Simulation summary

With HSE, we obtain for Ga4SbAs3 (Cm) an average volume per atom of 24 Å³ per atom.